Computed values

The ligand transfer F* + HCOOH → HCOO* + HF, which hands HCOO to a top Si atom (originally bonded to 3 O and 1 F) on non-crystalline SiO₂ with 4.1 F atoms per square nanometre (1.45 nm² cell) was studied in transition-state theory on ωB97M-V//r²SCAN+rVV10 (remark: r2SCAN+rVV10 missed its lab check on barriers; one patch of a glass that a learned potential made; the surface is metastable, as it has a lower form), where its common logarithm of the reaction frequency per free site in s⁻¹ at 150 °C, gas supplied at 1 Torr equals -5.7, its common logarithm of the reaction frequency per free site in s⁻¹ at 250 °C, gas supplied at 1 Torr equals -4.5, its common logarithm of the reaction frequency per free site in s⁻¹ at 350 °C, gas supplied at 1 Torr equals -3.7, its log10 of the rate constant (s⁻¹) from the adsorbed state at 150 °C equals -1.4, its log10 of the rate constant (s⁻¹) from the adsorbed state at 250 °C equals 1.0 and its log10 of the rate constant (s⁻¹) from the adsorbed state at 350 °C equals 2.7.